Calculated properties

* Nb5Pt3O in #193: r2SCAN density of states at the Fermi level 0.74 per eV per atom